Calculated properties

Rb2CdNiF6 (Fm-3m) by r²SCAN+U => VB1–VB2 splitting in the spin channel of the VBM 0.30 eV
Ba₃FeN₃ (P6₃/m, hexagonal) by r2SCAN => VB1–VB2 splitting in the spin channel of the VBM 1.25 eV
NaCuCrCl₆ (C2, monoclinic) by r²SCAN+U => VB1–VB2 splitting in the spin channel of the VBM 0.37 eV
CrSiO₃ (C2/c, monoclinic) by r²SCAN+U => VB1–VB2 splitting in the spin channel of the VBM 0.90 eV